formula; system; method; cubic forces at classical thermal displacements percent of harmonic; four phonon percent of heat carrying phonons scattering; tunnelling percent of conductivity
D024 Pd3Ti; temperature: 600 K; DFT-r2SCAN; 24; 12; 19